DFT results

At the r2SCAN level, Hg4SSe2Te [P-4m2, no. 115] shows an atomic volume of 30 A^3/atom.
At the AM05 level, KO3I [P21/m] shows an enthalpy of formation of -0.8 eV per atom. Experimentally, it has a formation enthalpy of -508.2 kJ/mol (monoclinic, 298 K).
At the rev-vdW-DF2 level, In3Ga5Se5S3 [P3m1, no. 156] shows a calculated E_g of 0.6 eV.
At the HLE17 level, Cs2Hg2S3 [C2/m, no. 12] (remark: doubtful) shows a hole effective mass (harmonic mean over directions) of 1.036 m_0.
At the optB86b-vdW level, NpPd2Ge2 [I4/mmm, no. 139] (remark: doubtful: it includes the strain energy of another functional's geometry) shows an enthalpy of formation of -0.4 eV per atom.
According to r2SCAN, Cu4MnSi2S7 [C2, no. 5] (remark: doubtful) has a hole effective mass (harmonic mean over directions) of 0.621 m_0.
According to HSEsol, SbAs5S3Se6 [Cm] (+3% uniaxial strain along [100]) has a calculated E_g of 0.9 eV.
According to PBEsol, MgZnSSe [Pm] (+0.8% biaxial strain in the (001) plane) has a softest optical mode frequency at q = 0 (negative if unstable) of 60.43 cm⁻¹, a mean clamped-ion dielectric constant of 5.502 and a static refractive index n(0) averaged over directions of 2.346.
According to BEEF-vdW, Sr2SBr2 [R-3m, no. 166] has a softest optical mode frequency at q = 0 (negative if unstable) of 51.06 cm⁻¹.
At the PBEsol level, Mg2Ga6N [Fm-3m] shows an atomic volume of 17 A^3/atom.
At the r2SCAN+D3(BJ) level, AsS2 [C2/m] (+1% uniaxial strain along [010]) shows a conduction-band effective mass of 0.60 m_0.
According to LDA, Hf2ZrS4Te2 [P3m1, no. 156] has a calculated E_g of 0.0 eV.
According to r2SCAN, Cu5AgP [P4/mmm, no. 123] (+2.25% shear deformation between [110] and [001]) has an average nearest-neighbor distance ⟨d_NN⟩ of 2.405 angstrom, a shortest Cu–X distance (X in the first shell) of 2.315 angstrom and a longest Cu bond length in the first coordination shell of 3.106 angstrom.
According to CHGNet 0.3.0 (machine-learned potential), HfAg [P4/nmm, no. 129] (+2.25% shear deformation between [100] and [001]) has a strain energy per atom of 1.333 meV/atom and a σ_shear of 0.878 GPa.
According to PBEsol, Y3AlTe6 [R-3, no. 148] (at a pressure of 4 GPa) has a calculated E_g of 0.0 eV.
At the HSE06+BSE level, double perovskite Ba2ScTaO6 [Fm-3m, no. 225] shows a lowest direct exciton binding energy of 0.479 eV and a BSE refractive index at 589 nm of 2.268.
According to r2SCAN, MoCo4Al5 [P4/mmm, no. 123] has a density of states within about 0.2 eV of the Fermi energy of 0.567 states/eV per atom.
According to r2SCAN, SnHg2Mg3Se6 [C2, no. 5] has a mean bond length between the Mg site and its 6 nearest neighbours of 2.783 angstrom.
At the HSE06+BSE level, LiTlTiF6 [P312, no. 149] ((0001) biaxial strain, ε = +1.5%) shows a lowest direct exciton binding energy of 2.255 eV, an energy of the lowest optically active exciton of 3.649 eV and a BSE refractive index at 589 nm of 1.769.
According to r2SCAN, YGa [Cmcm, no. 63] (-1% [100] uniaxial strain) has a longest Ga bond length in the first coordination shell of 2.604 angstrom and a ⟨ε_⊥⟩ of 0.276 %.
At the PET-OMat-S (machine-learned potential) level, CaCo2Ga2 [I4/mmm, no. 139] (with the lattice vectors of CaCo2Si2) shows an elastic stiffness constant C44 of 41.36 GPa, a Poisson's ratio (Voigt–Reuss–Hill average) of 0.385, a longitudinal wave velocity of the polycrystalline aggregate of 5.291 km/s, a transverse wave speed c_T in a polycrystalline solid of 2.287 km/s and a Debye temperature Θ_D from the average sound velocity of 311.6 K.
At the MACE-MPA-0 (machine-learned potential) level, AgNi2VS4 [P-42m, no. 111] ((001) biaxial strain, ε = -1%) shows a strain energy per atom of 0.922 meV/atom and a ⟨σ_∥⟩ (tension positive) of -0.709 GPa.
According to GFN1-xTB (tight binding), TaW6 [C2/m, no. 12] has an atomic volume of 17 A^3/atom.
At the WC level, marcasite iron ditelluride (remark: doubtful: the gap is so narrow that the bands may be crossed or inverted) shows a calculated E_g of 0.0 eV. In experiments on it, the band gap is 0.92 eV (thermal gap).